Computed values

DFT (r2SCAN) predicts that Na2H2Cl3F (space group Pm, no. 6) has an energy of mixing ΔE_mix (reference states: NaHF2 and NaHCl2, both in space group Pnnm) of 24.50 meV atom⁻¹.